Simulation summary

MS2 predicts that MgSn (P-6m2, #187) has a V/N of 23.7 Å^3/atom.
r²SCAN+rVV10 predicts that Si2Te (Cmcm, #63) has a V/N of 25.9 Å^3/atom.
PBEsol predicts that Al2GaInN4 (Cm, #8) has a V/N of 11.8 Å^3/atom.
rVV10 gives AgCN (R3m) a V/N of 18.0 Å^3/atom.
HSE03 predicts that BiMnRh (F-43m, #216) has a V/N of 20.7 Å^3/atom.
HISS predicts that Cu2Se3Si (Imm2, #44) has a V/N of 20.8 Å^3/atom.
PBEsol predicts that CdSe3TeZn3 (Pmm2, #25) (-1.2% uniaxial strain along [010]) has a V/N of 25.0 Å^3/atom.
SevenNet-0 (machine-learned potential) gives GeIrTi (P-6m2, #187) a V/N of 15.2 Å^3/atom.